Within hybrid DFT (HSE06), a sheet of In2SeS [Pm] (2 layers) is found to have a calculated band gap of 2.08 eV.